Simulation summary

Q: What does r2SCAN meta-GGA give for the point defect Br_Te (site 3 of 3) in Ba2MnTe3 (space group Pnma, No. 62) (1 out of 24) (remark: not the ground state)?
A: The total spin magnetic moment of the cell is 39 μ_B and the maximum local spin moment is 4.456 μ_B.

Task: estimate the r2SCAN meta-GGA result for Au substituting for Pt (site 3 of 5) in VPt12Pd3 (space group P4/mmm) (2.08% Au).
Answer: cell parameter a 3.917 Å, c-axis length 15.70 Å, ⟨d⟩ from the doped site to its 12 NNs 2.813 Å and relative change in volume per atom 0.240 %

Q: What does r2SCAN+D3(BJ) give for a 2D slab of TaTe3 (space group P21/m, No. 11) (1 monolayer)?
A: The average nearest-neighbor distance is 2.854 Å, the thickness t measured between outermost atomic centres is 7.541 Å, the cell parameter a is 3.707 Å and the lattice constant b is 13.28 Å.

Q: What does OFR2 give for the point defect Rh_Ni in B20 nickel monosilicide (1 out of 16)?
A: The electronic DOS in a window of about ±0.4 eV centered on the Fermi energy is 0.342 states/eV per atom.

Q: What does GGA-PBEsol give for Nb4CrSi3(101) surface (space group I4/mcm, No. 140) (d_slab = 8.8 Å)?
A: The electronic DOS in a window of about ±0.2 eV centered on the Fermi energy is 0.673 states/eV per atom.

Task: estimate the vdW-DF2 result for a neutral Ir vacancy (site 2 of 3) in Sc3Ir2Co (space group P-3m1) (36-atom cell).
Answer: electronic DOS in a window of about ±0.4 eV centered on the Fermi energy 0.465 states/eV per atom, total spin magnetic moment of the cell 0.015 μ_B and maximum local spin moment 0.005 μ_B

Q: What does WC give for the point defect Cd_Mg (next to 1 Mg, 3 Ru and 12 Zn) in Mg3RuZn8 (space group P3m1, No. 156) (1 out of 9)?
A: The electronic DOS in a window of about ±0.4 eV centered on the Fermi energy is 0.249 states/eV per atom.

Task: estimate the GGA-PBEsol result for the point defect Al_As in Ta4C2SbAs (space group P-6m2, No. 187) (1 out of 4).
Answer: electronic DOS in a window of about ±0.4 eV centered on the Fermi energy 0.411 states/eV per atom

Task: estimate the r2SCAN+D3(BJ)+SOC result for BaPtAuBiSb(010) surface (space group P21/m, No. 11) (d_slab = 7.2 Å).
Answer: work function 3.75 eV

Task: estimate the HSE06 hybrid DFT result for a neutral B vacancy (next to 3 N) in B5N3P2 (space group Imm2) (70-atom cell) (remark: doubtful: the moment doesn't fit the electron count, so bands are partly filled on this k-mesh).
Answer: calculated largest gap near E_F 0.497 eV, calculated HOMO-LUMO energy gap ΔE_HL 0.000 eV, total spin magnetic moment of the cell 1.5 μ_B and maximum local spin moment 0.249 μ_B

Q: What does r2SCAN meta-GGA give for Y6RhTe2 (space group P31m, No. 157)?
A: The cell parameter a is 8.370 Å and the c-axis length is 4.009 Å.

Q: What does r2SCAN meta-GGA give for the point defect La_Nb in B1 niobium monocarbide (1 out of 27)?
A: The cell parameter a is 4.517 Å, the ⟨d⟩ from the doped site to its 6 NNs is 2.422 Å and the relative change in volume per atom is 2.359 %.

Task: estimate the r2SCAN+rVV10 result for Zr4CuGa(101) surface (space group P4/mcc, No. 124) (d_slab = 8.1 Å).
Answer: work function 3.61 eV

Task: estimate the GGA-PBEsol result for ordered Ba0.5Sr0.5Al2Ge2 (space group Cmmm, No. 65).
Answer: mean atomic volume 22.1 Å^3/atom

Q: What does HSEsol give for BaPdS2(110) surface (space group Cmcm, No. 63) (d_slab = 5.7 Å)?
A: The electron affinity χ is 2.51 eV.

Q: What does WC give for the point defect Pb_Ge in α-PbO2-type germania (space group Pbcn, No. 60) (1 out of 8) (remark: doubtful: it includes the strain energy of another functional's geometry)?
A: The substitutional energy is 3.39 eV.

Q: What does r2SCAN meta-GGA give for CaRu2S4O2 (space group C2, No. 5)?
A: The electronic DOS in a window of about ±0.4 eV centered on the Fermi energy is 0.598 states/eV per atom.

Q: What does r2SCAN+rVV10 give for CaIr2In7 (space group I4/mmm, No. 139)?
A: The electronic DOS in a window of about ±0.4 eV centered on the Fermi energy is 0.471 states/eV per atom.

Task: estimate the GGA-PBEsol result for ordered Au2Sn0.5Si0.5Sb (space group Imma, No. 74).
Answer: mean atomic volume 21.2 Å^3/atom

Task: estimate the DFT-LDA result for HfNb2B4 (space group Immm, No. 71) (remark: doubtful: it includes the strain energy of another functional's geometry).
Answer: heat of formation -0.93 eV/atom

Q: What does r2SCAN meta-GGA give for Mg6Zr3Sc5 (space group Amm2, No. 38)?
A: The mean atomic volume is 23.3 Å^3/atom.

Task: estimate the GGA-PBEsol result for Sr2CuGaO3S (space group P4/nmm, No. 129).
Answer: heat of formation -2.07 eV/atom

Task: estimate the GGA-PBEsol result for a (110)-cut slab of MnAu8Cu2 (thickness t ≈ 8 Å (ordered-cell indices), Pd substitution at the outermost Au sites).
Answer: net spin moment 0.41 Bohr magnetons per atom

Task: estimate the PBEsol+DMFT result for BaYCuNiO5 (space group P4mm, No. 99).
Answer: highest long-lived on-site d-electron moment in the paramagnetic (PM) phase 1.010 μ_B and maximum equal-time d-shell moment 1.524 μ_B